Task: estimate the HISS result for a silicon vacancy close to the interface between a SiO<sub>2</sub> overlayer and 4H-SiC(1-100) (site bonded to 3 C + 1 O, 4H-SiC region, 1.1 Å from interface 2) (remark: one site in one model; the defect moves or rebonds away from this site; the same calculation in HSE06 missed its lab check).
Answer: effective electron correlation energy, U_eff, of the defect in charge state +1 0.54 eV

Task: estimate the HISS result for a Si vacancy near the interface of SiO2 on relaxed Si0.5Ge0.5(001) (8.9 Å into the Si0.5Ge0.5 from interface 2, at a site bonded to 2 Ge + 2 Si) (remark: one site in one model; a nearby site is lower; a lower state of another sort isn't counted; not converged with the cell's size; the same calculation in HSE06 missed its lab check).
Answer: effective electron correlation energy, U_eff, of the defect in charge state -2 0.48 eV

Q: What does TASK give for O interstitial near the amorphous HfO<sub>2</sub>/amorphous InGaZn<sub>4</sub>O<sub>7</sub> interface (site in a-HfO<sub>2</sub> at 0.1 Å from interface no. 2, bound to 1 O in the +2 state and to 2 Hf plus 1 In in the -2 state) (remark: one site in one model; the same calculation in HSE06 missed its lab check)?
A: The effective electron correlation energy, U_eff, of the defect in charge state +1 is 0.69 eV.

Q: What does TASK give for an H interstitial near the interface of pseudomorphic Al<sub>0.5</sub>Ga<sub>0.5</sub>N with GaN(0001) (0.1 Å into the Al0.5Ga0.5N from interface 2, the N face, (000-1), of GaN against Al0.5Ga0.5N, bonded to 1 Ga + 1 N at charge +1, bonded to 2 Al + 1 Ga at charge -1) (remark: one site in one model; the same calculation in HSE06 missed its lab check)?
A: The effective electron correlation energy, U_eff, of the defect in charge state 0 is -2.07 eV.